We ran r²SCAN+rVV10 on a slab model of the monoclinic HfO2 (110) surface (P21/c, free-standing, 8 cation layers) (with 1 H2O taken up on each face per 38 Å² cell) (remark: not checked against measurements) and found that its mean effective coordination number CN_eff for cation plane 1 from the top surface and its counterpart from the bottom surface is 5.9, its mean effective coordination number CN_eff for cation plane 2 from the top surface and its counterpart from the bottom surface is 6.7, its mean effective coordination number CN_eff for cation plane 3 from the top surface and its counterpart from the bottom surface is 6.7 and its mean effective coordination number CN_eff for cation plane 4 from the top surface and its counterpart from the bottom surface is 6.7.